Simulation summary

GGA-PBE predicts that ordered Cs0.25K0.75HgSb [P2/m] has an avg. distance from Hg to its 3 NNs of 2.841 Å.